First-principles data

When an N atom (in C4H13N2OV; bonded to 2 C and V; one of 2 alike) of the adsorbed product of the step O-V(NMe2)3* + H2O → O-V(NMe2)2(OH)* + HNMe2 (earlier: V(NMe2)4 binds at O-H and loses NMe2 as HNMe2) on α-cristobalite SiO2(101) with 4.9 single silanols per nm² (coverage 0.61 per nm²) is calculated with PBEsol ΔSCF on r2SCAN+rVV10 geometries (remark: not checked against measurements; the product may have lower forms), the N 1s binding energy shift relative to N bonded to 3 H in gas-phase NH3 is -1.29 eV.

When a complex of Sc at the Zr position and Nb at the Zr position in baddeleyite (zirconia) (charge -1, spin 1/2, about C1 symmetry, nucleus: Zr with 7 O at 2.04 to 2.29 Å, 3.41 Å from the atom with the most spin) is calculated with DD-PBE0 on HSE06 geometries, the Voronoi atomic spin population ρ is 0.009 electrons.

We ran HSE06 ΔSCF on r2SCAN+rVV10 geometries on a Xe atom (no bond to the surface) of reacted XeF2 (split into Xe (with no bond to the surface) and 2 × F (on Hf)) on amorphous HfO2 with 6.7 F atoms/nm² (coverage 0.84 per nm²) (remark: its lab check passed, but had no case like this; one small patch, and a learned potential made the glass; the surface is metastable, as it has a lower form; other products may be lower) and found that its Xe 3d5/2 binding energy (referenced to the vacuum level of the adsorbate-free surface, calibrated to one measured line) is 675.14 eV.

When the reaction N-Ti(NH2)2(NMe2)* + NH3 → N-Ti(NH2)3* + HNMe2 (co-reactant's ligand exchange; following N-H* + Ti(NMe2)4 → N-Ti(NMe2)3* + HNMe2 and then N-Ti(NMe2)3* + NH3 → N-Ti(NH2)(NMe2)2* + HNMe2 and then N-Ti(NH2)(NMe2)2* + NH3 → N-Ti(NH2)2(NMe2)* + HNMe2; the grafted Ti is bonded to one NH of the surface) on β-Si3N4(0001) surface with 6.0 NH2/nm² and 6.0 NH/nm² (1.50 nm² cell) is calculated with RPBE//r2SCAN+rVV10 (remark: r2SCAN+rVV10 missed its lab check on barriers), the barrier height ΔE‡ referenced to the adsorbed reactant state is 1.13 eV, the barrier height measured from the separated reactants is 1.23 eV, the reverse barrier height measured from the adsorbed product state is 0.22 eV and the largest energy rise from any state to any later state along the reaction coordinate, including product desorption is 1.23 eV.

We ran r²SCAN on Co_Ni at the (011) twin boundary of MnP-type NiSi (substituting on the most compressed Ni site, one solute atom per 0.66 nm²) (remark: not checked against measurements) and found that its energy change on moving the solute from a substitutional site in bulk NiSi to the segregation site is -0.02 eV.

We ran r2SCAN+rVV10//rev-vdW-DF2 on the bond scission of adsorbed SiHF3 that gives SiF3* and H* on rhodium (100) (remark: not checked against measurements) and found that its ΔE_r (each adsorbed species calculated separately) is -1.64 eV.

When a complex of substitutional Zn and substitutional Sn in diamond cubic silicon (net spin 0 μB at charge 0 and 1 μB at charge -1) is calculated with HISS (remark: such values missed their lab check), the lattice relaxation energy in charge state 0, starting from the relaxed structure of charge state -1 is 0.13 eV, the Huang–Rhys factor S for relaxation in charge state 0 from the geometry of charge state -1 is 6.1, the effective harmonic phonon energy of the q = 0 potential energy curve in the 0/-1 configuration coordinate diagram is 21 meV, the lattice relaxation energy in charge state -1, starting from the relaxed structure of charge state 0 is 0.14 eV, the Huang–Rhys factor S for relaxation in charge state -1 from the geometry of charge state 0 is 6.1 and the effective harmonic phonon energy of the q = -1 potential energy curve in the 0/-1 configuration coordinate diagram is 23 meV.

We ran r2SCAN ΔSCF on r2SCAN+rVV10 geometries on a C atom (in C5H5; bonded to H and 2 C, and to 2 Mo of the surface; one of 4 alike) of the adsorbed product of the step CoCp2 → Co(C5H5)* + C5H5* on clean Mo(110) surface (coverage 0.89 per nm²) (remark: its lab check passed, but had no case like this; the product may have lower forms) and found that its C 1s binding energy (referenced to the Fermi level, calibrated to one measured line) is 284.27 eV.

When the reaction AlH2(N(CH3)2)* → AlH(N(CH3)2)* + H* on Al/Cu-terminated η2-CuAl(001) (axes b < c < a) is calculated with harmonic transition-state theory on RPBE//rev-vdW-DF2, the log10 k_fwd (s⁻¹) at 200 °C is 5.9, the log10 k_fwd (s⁻¹) at 300 °C is 7.1, the log10 k_fwd (s⁻¹) at 400 °C is 8.0, the log10 k_b (s⁻¹ per site, unit coverages) at 300 °C is 7.7 and the log10 of the fraction of gas-phase collisions with the surface that lead to reaction at 300 °C is 0.0.

When an O atom (neighbours Ga at 1.83 Å (which has 4 O), Ga at 1.89 Å (3 O), Zn at 1.98 Å (4 O); 2.81 Å from the defect) at interstitial H (charge -1; as H on metal; nearest metals Ga at 1.6 Å, Zn at 2.9 Å, Zn at 3.1 Å, Ga at 3.2 Å and Zn at 3.4 Å) in a-GaZnO (Ga:Zn = 1:2) is calculated with r²SCAN (remark: such values missed their lab check; a learned potential made the glass; usually not the lowest form at this charge), the ¹⁷O quadrupole coupling constant (C_Q) is 5.91 MHz and the quadrupolar asymmetry is 0.53.

When Ge at the Al position in platinum dialuminide (Fm-3m, No. 225) (rich limits set by the pure elements or spontaneous vacancies, ignoring other compounds) is calculated with RPBE on r2SCAN geometries (remark: not checked against measurements), the solution energy of Ge under Pt-rich conditions, relative to bulk Ge is -0.60 eV and the solution energy of Ge under Al-rich conditions, relative to bulk Ge is 0.72 eV.

When the reaction H2(g) + Cl* → H* + HCl(g) (exchange with a surface group; the molecule's H atom bonds to the surface group's Cl atom, and the rest of the molecule stays on the surface) at a surface Ga atom on GaP(110) slab, otherwise clean (a neighbouring P bears H, 1.25 nm² cell) is calculated with HSE06-D3(BJ)//r2SCAN+rVV10 (remark: not checked against measurements; the saddle covers only part of the step), the forward activation energy E_a (from the initial state) is 0.88 eV, the barrier height measured from the separated reactants is 0.72 eV, the reverse barrier (from the adsorbed state) is 0.90 eV and the largest energy rise from any state to any later state along the reaction coordinate, including product desorption is 1.25 eV.

When a surface Ru atom (bonded to 6 Al and 4 Ru, and to Ru of the adsorbate; 0.1 Å above the adsorbate-free surface's top heavy atom; Ru-Al 2.56 to 2.66 Å, Ru-Ru 2.97 to 3.07 Å, Ru-adsorbate Ru 2.35 Å) beside intact adsorbed (benzene)(1,3-cyclohexadiene)ruthenium on clean RuAl(110) slab (coverage 1.00 per nm²) is calculated with PBEsol ΔSCF on r2SCAN+rVV10 geometries (remark: its lab check passed, but had no case like this; partly dissociated, with a bond stretched by over 18%; at best metastable, as a reacted form is lower), the Ru 3d5/2 BE shift from the substrate signal is 0.39 eV.

When dissociation of adsorbed Pt(CO) into Pt* and CO* on Pt(111) is calculated with harmonic transition-state theory on RPBE//rev-vdW-DF2, the log10 k_fwd (s⁻¹) at 200 °C is 3.7, the log10 k_fwd (s⁻¹) at 300 °C is 5.3, the log10 k_fwd (s⁻¹) at 400 °C is 6.3 and the log10 k_b (s⁻¹ per site, unit coverages) at 300 °C is 10.6.

We ran r2SCAN on HSE06 geometries on a complex of an interstitial H atom and Zr at the Al position in α-alumina (charge +1, spin 1/2, about C1 symmetry, nucleus: O with 4 Al at 1.88 to 2.00 Å and 1 H at 2.12 Å, 2.12 Å from the atom with the most spin) (remark: this charge is never the stable one; in a test radical the isotropic part was over 25% off the all-electron value) and found that its ¹⁷O Fermi contact term is -19.6 MHz and its ¹⁷O anisotropic HFCC A_aniso (A∥ = A_iso + 2A_aniso) is -6.43 MHz.

We ran r2SCAN ΔSCF on a Zn atom (neighbours O at 2.11, 2.11, 2.16 and 2.37 Å; H at 1.59 Å; nearest metal Zn at 2.75 Å; 1.59 Å from the defect) at interstitial H (charge -1; as H on metal; nearest metals Zn at 1.6 Å, Zn at 2.2 Å, Zn at 2.7 Å, In at 2.8 Å and Zn at 3.0 Å) in amorphous In-Zn oxide (In:Zn = 2:1) (remark: not checked against measurements; a learned potential made the glass; usually not the lowest form at this charge; includes a lasting rearrangement of the glass; without the cell's charged background, about 0.2 eV higher per unit of positive charge) and found that its ΔBE(Zn 2p) relative to the Zn mean in the defect-free film is 0.45 eV.